Simulation summary

We ran revTPSS on MnSiCO in Cm, #8 and found that its effective mass of electrons is 1.25 m0. We ran SevenNet-0 (machine-learned potential) on wurtzite CdTe (-0.5% uniaxial strain along [1-100]) and found that its energy difference ΔE with respect to the unstrained lattice is 0.079 meV atom⁻¹ and its uniaxial stress σ (positive in tension) is -0.137 GPa. When ordered Si$_{0.5}$Ge$_{0.5}$ in P3m1, #156 (-0.5% uniaxial strain along [1-100]) is calculated with GFN1-xTB (tight binding), the atomic volume is 23.1 Å^3/atom. We ran PBE on the V-Co compound VCo$_2$ in P$\bar{3}$m1, #164 (on the lattice of VCr2) and found that its magnetic moment is 0.68 μB per atom.